Computed values

Ag3CuBr8 (R-3m) by DFT-PBEsol -> formation energy -0.28 eV atom⁻¹